Computed values

Crystal, Space group, System, Theory, Remark, Result
amorphous In-Ga oxide (In:Ga = 1:2), -, "O atom (bonded to 2 In and 2 Ga; 3.91 Å from the defect) at an O vacancy holding one H (charge +1; as H on metal; the missing O was bonded to 1 In and 2 Ga; nearest metals Ga at 1.9 Å, Ga at 2.0 Å, In at 2.3 Å, In at 3.3 Å and Ga at 3.5 Å)", HSE06 on r2SCAN geometries, such values missed their lab check; a learned potential made the glass, oxygen-17 quadrupolar coupling C_Q 3.35 MHz
"HfCl2(ads) on HfSi(210) (Si-term., b < c < a)", -, -, optB88-vdW//rev-vdW-DF2, the same calculation in rev-vdW-DF2 missed its lab check, "formation energy relative to Hf(s), HCl(g) and H2(g) -4.21 eV"
gas-phase reaction IrO3 → IrO2 + O, -, -, r2SCAN+rVV10//PBE0-D3(BJ), not checked against measurements, reaction enthalpy Δ_rH at T = 298 K 482.8 kJ mol⁻¹
clean Si(001)-(2×1) with one P atom in the nearest equivalent top-layer site not bonded to the reaction site, -, "reaction SiH4(g) → SiH3* + H* (dissociative adsorption) at the two atoms of one dimer (bare Si and bare Si), A = 2.36 nm² per surface cell", r2SCAN+rVV10, not checked against measurements, E_ads of the unreacted molecule (negative = bound) -0.36 eV; reaction energy from separated reactants to product -2.32 eV
"amorphous SiO2 with one OH group to six Si, containing one interstitial In atom", -, "net charge +2, Fermi energy at midgap, cell average over ground-state sites", r2SCAN+rVV10 on r2SCAN geometries, not checked against measurements; the glass is a bond-switching model, solution energy relative to bulk In 2.69 eV; E_sol vs. isolated In atom 0.05 eV
gas-phase dissociation ScMe2(OH) → ScMe2 + OH, -, -, B2GP-PLYP-D3(BJ)//ωB97X-D3(BJ), not checked against measurements, bond dissociation energy D_0 5.58 eV
gaseous WCl3(NH2)⁻, -, "quartet, anion of: amidotrichlorotungsten", ωB97M-V//ωB97X-D3(BJ), "the doublet is spin-contaminated, so the true gap may differ much", electronic energy of the doublet relative to the quartet 0.24 eV
amorphous 4:2:3 indium-gallium-zinc oxide, -, "Zn atom (bonded to 4 O; 3.51 Å from the defect) at an O vacancy (charge +2; the missing O was bonded to 2 In and 2 Ga; nearest metals Ga at 2.3 Å, In at 2.3 Å, Ga at 2.6 Å, In at 2.6 Å and In at 3.4 Å)", HSE06 on r2SCAN geometries, such values missed their lab check; a learned potential made the glass, nuclear quadrupole coupling constant C_Q of ⁶⁷Zn -22.0 MHz
"SiCl2CH2CHCH2* → CH2CHCH2* + SiCl2* on Si-terminated RhSi(011) (MnP-type, b < a < c)", -, -, rev-vdW-DF2, not checked against measurements, "surface reaction energy ΔE, each adsorbate in its own cell -0.11 eV"
monoclinic hafnium oxide, -, "niobium-for-hafnium substitution, net spin moment: 1 μB for charge 0, 2 μB for charge -1", DD-r2SCAN, such values missed their lab check, "reorganisation energy λ for q = 0, starting at the q = -1 equilibrium geometry 0.96 eV; Huang–Rhys S of the final charge state 0 after a vertical transition at the geometry of charge state -1 17; ħΩ (charge 0, 0/-1 configuration coordinate) 52 meV; reorganisation energy λ for q = -1, starting at the q = 0 equilibrium geometry 0.96 eV; Huang–Rhys S of the final charge state -1 after a vertical transition at the geometry of charge state 0 17; ħΩ (charge -1, 0/-1 configuration coordinate) 50 meV"
ordered Hf0.5Zr0.5O2, "Pc, monoclinic", "fluorine interstitial migration, an ordered alloy, path: the lowest for long-range travel along one line, charge -1", DFT-PBEsol, a rival form or path lies close; not checked against measurements, "lowest principal component of the activation elastic dipole tensor, transition state minus the orientation average of the ground state (positive if the crystal expands) -10.3 eV; intermediate principal value of the saddle-point elastic dipole tensor relative to the orientation-averaged ground state (positive = expansive) 0.9 eV; largest principal value of the saddle-point elastic dipole tensor relative to the orientationally averaged ground-state dipole tensor (positive for lattice expansion) 9.1 eV"
wurtzite Al0.67Sc0.33N with La on 12.5% of the cation sites, -, "stress-free, one quasi-random Al26Sc16La6N48 cell, single domain", DFT-HSE06, the same calculation in r2SCAN+rVV10 missed its lab check, "piezoelectric tensor component d33 20.1 pm/V; piezoelectric tensor component d31 -8.3 pm/V; piezoelectric tensor component d15 -4.7 pm/V; piezoelectric strain coefficient d33,f of a laterally clamped film, along c 10.64 pm/V"
(101) surface of α-cristobalite SiO2 with a single-silanol density of 4.9 nm⁻², -, "O atom (in C2H8GaHfO3; bonded to Ga and Hf; accepting an H bond from O) of the adsorbed product of the step Hf-O-H* + GaMe3 → Hf-O-GaMe2* + CH4 (earlier: HfCl4 binds at O-H and loses Cl as HCl, then H2O replaces the grafted group's Cl with OH, releasing HCl (three times)), surface coverage 0.61 nm⁻²", r2SCAN ΔSCF on r2SCAN+rVV10 geometries, "its lab check passed, but had no case like this; the product may have lower forms", oxygen 1s ionisation energy referred to the adsorbate-free surface's vacuum level after calibration against a single measured line 535.75 eV; O 1s binding energy shift relative to the substrate peak -2.22 eV; initial-state term of ΔE_B(O 1s) relative to the substrate line -1.19 eV; final-state component of the O 1s CLS (referenced to the substrate line) -1.03 eV
F interstitial in amorphous In-Ga-Zn-O (In:Ga:Zn = 3:1:1), -, "site of a twofold-coordinated fluoride anion at charge -1, F–In distances of 2.11 and 2.30 Å, Fermi energy at the conduction band edge, with respect to ½F2", HISS, a learned potential made the glass; not checked against measurements; one site in one model, ΔE_f (charge -1) -3.48 eV
α-Al2O3, R-3c, "interstitial Mg, with the pure elements as reservoirs", r2SCAN with HSE06 band edges, a lower state may be missing; not checked against measurements, formation energy with the Fermi level at midgap 2.25 eV; favored charge state for the Fermi level at the gap center 2 e
"TiSi2(001) (Strukturbericht C54, clean surface)", -, "S atom (in F3S; bonded to 3 F, and to Si of the surface) of reacted SF6 (split into F3S (on Si) and 3 × F (on Ti)), surface coverage 0.64 nm⁻²", PBEsol ΔSCF on r2SCAN+rVV10 geometries, "not checked against measurements; the thin slab distorts; the surface is metastable, as it has a lower form; other products may be lower", "S 2p3/2 CLS relative to S coordinated to 6 F in an isolated SF6 molecule, with the pre-adsorption surface work function added -9.35 eV"
gaseous triethylarsine (AsEt3), -, "As atom (bonded to 3 C), isolated molecule", HSE06 ΔSCF on r2SCAN+rVV10 geometries, "its lab check passed, but lacked some of these elements; its calibration, in a metal, may not carry over", As 3d5/2 photoelectron peak position on a vacuum-referenced binding-energy scale calibrated with one experimental line 47.28 eV
amorphous form of InGaZnO4, -, "In atom (bonded to 6 O; 3.79 Å from the defect) at interstitial H (charge -1; as a hydroxyl; nearest metals Zn at 2.4 Å, Ga at 2.4 Å, Zn at 2.7 Å, In at 3.1 Å and In at 3.3 Å)", HSE06 on r2SCAN geometries, "such values missed their lab check, which had only other elements; a learned potential made the glass; metals trap two of the electrons, and in HSE06 such forms are almost never as stable as charge +1; includes a lasting rearrangement of the glass; the sign means little, as η is near 1", C_Q(¹¹⁵In) -152 MHz
otherwise clean In0.25Ga0.75N(10-10) surface, -, "reaction Mg(C5H5)2(g) + NH2* → NH(MgC5H5)* + C5H6(g) (exchange with a surface group; the two bonds swap partners) at a surface Ga atom, co-adsorbed H on an adjacent N, slab supercell with 1.39 nm² surface area per side", transition-state theory on RPBE//r2SCAN+rVV10, not checked against measurements; a higher saddle may lie on the way; a lower path may exist; crowded by its periodic images; one random arrangement of the alloy; the products lie above the transition state; the saddle covers only a later part of the step, "base-10 logarithm of the rate constant (s⁻¹) at 700 °C, with the start of the path as the reference state 6.0; base-10 logarithm of the rate constant (s⁻¹) at 900 °C, with the start of the path as the reference state 7.2; base-10 logarithm of the rate constant (s⁻¹) at 1100 °C, with the start of the path as the reference state 8.1"
the second intermediate in the aqueous cleavage of the Si-N bond of Si(NH2)3-N(SiH3)2 (a cluster model of silicon nitride) by water (helped by ethylenediamine), -, "3 further explicit waters, etchant at 1 mol/L, associative path; at this point: adduct", B3LYP-D4/C-PCM, -, d(Si–N) for the bond to the leaving group 1.776 Å; internuclear separation R(Si–O) of the new bond 1.712 Å; angle subtended at the central atom by the added group and the leaving group 100 degrees
trinickel aluminide (Ni3Al), "Pm-3m, cubic", F trapped at a vacancy of Al, PBEsol on rescaled r2SCAN geometries, "not checked against measurements; run without spin, though r2SCAN would give the crystal moments", log10 of the vacancy-to-host-atom ratio at which half of the fluorine is trapped at 100 °C -39.6; log10 of the vacancy-to-host-atom ratio at which half of the fluorine is trapped at 400 °C -23.0; log10 of the vacancy-to-host-atom ratio at which half of the fluorine is trapped at 800 °C -15.3
4-layer stack of WSi2N4 in AbBcBbA BcCaCcB AbBcBbA BcCaCcB stacking, -, "bottom-up stacking notation, uppercase anions", rev-vdW-DF2 with spin-orbit coupling, not checked against measurements, layer 1 contribution to the CBM (layers counted from the bottom) 0.00 %; layer 2 contribution to the CBM (layers counted from the bottom) 50 %; layer 3 contribution to the CBM (layers counted from the bottom) 0.00 %; layer 4 contribution to the CBM (layers counted from the bottom) 50 %
clean Al(100) surface, -, "recoil ejection of Al from the surface, kick 50° from the outward normal at a random open azimuth to the Al atom, which has 8 Al-Al bonds to the surface and is outermost, 1.27 nm² cell at 0 K, one trajectory after a recoil of 7.923 eV", r2SCAN molecular dynamics, -, instantaneous E_k of Al in the surface-normal direction at 81.27 fs 1.39 eV; instantaneous E_k of Al in the surface-normal direction at 98.91 fs 0.86 eV; instantaneous E_k of Al in the surface-normal direction at 121.01 fs 0.54 eV
surface step cyclo[CH(SiI2)CHCHCHCH]* → (Cp)* + SiI2* on the Ru/Si-terminated CsCl-type RuSi(110) surface, -, -, r2SCAN+rVV10//rev-vdW-DF2, not checked against measurements, "surface reaction energy ΔE, each adsorbate in its own cell 0.69 eV"